First-principles data

formula & symmetry & method & result \\
\hline
Tl2NbCl6 & I4/mmm & r2SCAN+rVV10 & Nb-site μ_spin magnitude (incl. SOC) 0.61 μ_B \\
URu₂Al₁₀ & Cmcm & r²SCAN & U-site μ_spin magnitude (incl. SOC) 2.26 μ_B \\
Ba₁₁Ir₄O₂₄ & I4₁/a & r²SCAN & O-site μ_spin magnitude (incl. SOC) 0.14 μ_B \\
CsNpBr₄ & Cmcm & r2SCAN+U & Np-site μ_spin magnitude (incl. SOC) 3.61 μ_B \\
HgPu₂O₂ & I4/mmm & r²SCAN & Pu-site μ_spin magnitude (incl. SOC) 4.14 μ_B \\
NiIr3 & I4/mmm & r²SCAN & Ni-site μ_spin magnitude (incl. SOC) 0.78 μ_B; total spin magnetic moment with spin-orbit coupling 1.60 μB per formula unit \\
TlPuCl₅ & C2/c & r2SCAN+rVV10 & Pu-site μ_spin magnitude (incl. SOC) 3.64 μ_B; total spin magnetic moment with spin-orbit coupling 3.85 μB per formula unit \\
RuRh₃Pt₁₂ & P4/mmm & r²SCAN & Ru-site μ_spin magnitude (incl. SOC) 1.51 μ_B \\
Li₂PaMoO₆ & P-1 & r²SCAN & Mo-site μ_spin magnitude (incl. SOC) 0.48 μ_B; total spin magnetic moment with spin-orbit coupling 0.99 μB per formula unit \\
Ni₂Rh₄Pt₃ & C2/m & r²SCAN & Ni-site μ_spin magnitude (incl. SOC) 1.04 μ_B; Pt-site μ_spin magnitude (incl. SOC) 0.28 μ_B; total spin magnetic moment with spin-orbit coupling 5.36 μB per formula unit \\
VIBr₃ & Pmn2₁ & r2SCAN+U+rVV10 & V-site μ_spin magnitude (incl. SOC) 1.07 μ_B; total spin magnetic moment with spin-orbit coupling 1.01 μB per formula unit \\
MgTaCo₂ & P4/mmm & r²SCAN & Co-site μ_spin magnitude (incl. SOC) 1.26 μ_B \\
Ba2CePuO6 & P21/c & r²SCAN & Pu-site μ_spin magnitude (incl. SOC) 3.34 μ_B; total spin magnetic moment with spin-orbit coupling 3.83 μB per formula unit \\
Pt₂NiSn & P4/mmm & r²SCAN & Ni-site μ_spin magnitude (incl. SOC) 0.48 μ_B \\
Tl₂BaPaCl₈ & Pmmm & r2SCAN+rVV10 & Pa-site μ_spin magnitude (incl. SOC) 0.86 μ_B \\
CoRh₄Pt & P4/mmm & r²SCAN & Co-site μ_spin magnitude (incl. SOC) 2.21 μ_B; total spin magnetic moment with spin-orbit coupling 3.19 μB per formula unit \\